Simulation summary

formula; symmetry; case; method; result
AlGa3AsSb3; R3m; fixed Ga3AlPSb3 cell; r2SCAN; "mean nearest-neighbour distance 2.562 angstrom; avg. NN distance at the As site (4 neighbors) 2.525 angstrom"
CuRh2Se4; Fd-3m; -2.25% biaxial strain in the (100) plane, other dimensions held; r2SCAN; "mean nearest-neighbour distance 2.372 angstrom; shortest Rh nearest-neighbour distance 2.456 angstrom; distance from rhodium to the furthest atom in its first coordination sphere 2.462 angstrom"
PtIrCa2O6; P-3m1; fixed Ba2IrPtO6 cell; PBEsol; "mean nearest-neighbour distance 2.176 angstrom; avg. NN distance at the Ca site (6 neighbors) 2.801 angstrom"
ZrIr7; Fm-3m; +2% uniaxial strain along [110], other dimensions held; r2SCAN; "mean nearest-neighbour distance 2.760 angstrom; shortest Zr nearest-neighbour distance 2.760 angstrom; distance from zirconium to the furthest atom in its first coordination sphere 2.816 angstrom"
BiAuTe; C2/c; under biaxial strain of +2.4% in the (001) plane, other dimensions fixed; HSE06; "mean nearest-neighbour distance 2.758 angstrom; shortest Au nearest-neighbour distance 2.736 angstrom; distance from gold to the furthest atom in its first coordination sphere 3.472 angstrom"
Ga5AlAs2Sb4; C2; on the lattice of Ga5AlP2Sb4; r2SCAN; "mean nearest-neighbour distance 2.502 angstrom; avg. NN distance at the As site (4 neighbors) 2.452 angstrom"
RbMgCuTe2; I-4m2; +3% uniaxial strain along [110], other dimensions held; HSE06; "mean nearest-neighbour distance 2.992 angstrom; shortest Mg nearest-neighbour distance 2.775 angstrom; distance from magnesium to the furthest atom in its first coordination sphere 3.230 angstrom"
PtMn5; Cmmm; +3.38% [001]/[100] shear strain; PBEsol; "mean nearest-neighbour distance 2.472 angstrom; shortest Pt nearest-neighbour distance 2.509 angstrom; distance from platinum to the furthest atom in its first coordination sphere 2.595 angstrom"